{"compound": "O4 Ti3", "space_group": "I4/mmm, No. 139", "method": "r2SCAN+DMFT at 600 K with no U on the anions, paramagnetic", "DMFT energy of the lowest plasmon for the most conductive or the average polarisation [eV]": 3.24}
{"compound": "Hf3TiN4", "space_group": "R-3m", "method": "r2SCAN+DMFT at 600 K with no U on the anions, paramagnetic", "DMFT energy of the lowest plasmon for the most conductive or the average polarisation [eV]": 3.38}